## cassiterite (SnO2), evaluated at temperature T = 600 K
r²SCAN results
phonon frequency below which 50% of the heat is carried for a grain size of 100 nm: 132 cm-1
phonon frequency below which 90% of the heat is carried for a grain size of 100 nm: 278 cm-1

## Fe2InSnO6 [P1, triclinic]
r2SCAN+U results
per-axis rms displacement of Fe atoms from equilibrium at 298 K: 0.070 angstrom
per-axis rms displacement of In atoms from equilibrium at 298 K: 0.066 angstrom
per-axis rms displacement of Sn atoms from equilibrium at 298 K: 0.060 angstrom
per-axis rms displacement of O atoms from equilibrium at 298 K: 0.075 angstrom

## CaMgIn2 [Fm-3m, cubic], evaluated at temperature T = 300 K
r²SCAN results
median free path of the heat carriers: 7.4 nm
median speed of heat-carrying phonons: 1.6 km s⁻¹
thermal-conductivity-weighted median phonon lifetime: 4.5 ps

## MnAu2 [I4/mmm]
r²SCAN results
Mn phonon band center: 169 cm-1
Au phonon band center: 87 cm-1

## Ge2As2Te5 [P-3m1]
r2SCAN+rVV10 results
remark: has imaginary modes; without LO-TO splitting
maximum zone-center phonon frequency (no LO-TO splitting): 193 cm-1

## Ca4P2Se [Fd-3m, cubic], free holes
HSE06 with spin–orbit coupling results
thermoelectric power (TEP) at 600 K with doping of 1e+18 per cubic centimetre: 848 uV/K
thermoelectric power (TEP) at 600 K with doping of 1e+19 per cubic centimetre: 649 uV/K
thermoelectric power (TEP) at 600 K with doping of 1e+20 per cubic centimetre: 450 uV/K
thermoelectric power (TEP) at 600 K with doping of 1e+21 per cubic centimetre: 250 uV/K

## orthorhombic SnS [Pnma, orthorhombic], free holes
HSE06 with spin–orbit coupling results
thermoelectric power (TEP) at 900 K with doping of 1e+18 per cubic centimetre: 637 uV/K
thermoelectric power (TEP) at 900 K with doping of 1e+19 per cubic centimetre: 448 uV/K
thermoelectric power (TEP) at 900 K with doping of 1e+20 per cubic centimetre: 254 uV/K
thermoelectric power (TEP) at 900 K with doping of 1e+21 per cubic centimetre: 96 uV/K

## CdInPSe [R3m, rhombohedral]
r2SCAN+rVV10 and r2SCAN results
strongest infrared line wavenumber: 307 cm-1
absolute infrared intensity of the most intense band: 550 km/mol
combined IR intensity of all vibrational modes: 1089 km/mol
wavenumber of the highest-lying longitudinal polar phonon: 333 cm-1

## Al2MoO6 [P4_2/mnm, tetragonal], conduction electrons
HSE06 with spin–orbit coupling results
thermoelectric power (TEP) at 600 K with doping of 1e+18 per cubic centimetre: -610 uV/K
thermoelectric power (TEP) at 600 K with doping of 1e+19 per cubic centimetre: -413 uV/K
thermoelectric power (TEP) at 600 K with doping of 1e+20 per cubic centimetre: -222 uV/K
thermoelectric power (TEP) at 600 K with doping of 1e+21 per cubic centimetre: -80 uV/K

## Ba2Al2O5 [Imma], electrons
HSE06 with spin–orbit coupling results
thermoelectric power (TEP) at 900 K with doping of 1e+18 per cubic centimetre: -540 uV/K
thermoelectric power (TEP) at 900 K with doping of 1e+19 per cubic centimetre: -343 uV/K
thermoelectric power (TEP) at 900 K with doping of 1e+20 per cubic centimetre: -162 uV/K

## Li2GeO3 [Cmc2_1, orthorhombic], conduction electrons
HSE06 with spin–orbit coupling results
thermoelectric power (TEP) at 900 K with doping of 1e+18 per cubic centimetre: -556 uV/K
thermoelectric power (TEP) at 900 K with doping of 1e+19 per cubic centimetre: -358 uV/K
thermoelectric power (TEP) at 900 K with doping of 1e+20 per cubic centimetre: -174 uV/K

## Cd3ZnTe4 [P-43m, cubic]
r2SCAN with spin–orbit coupling results
intrinsic Seebeck coefficient at 600 K with DOS scattering: -888 uV/K
intrinsic Seebeck coefficient at 900 K with DOS scattering: -589 uV/K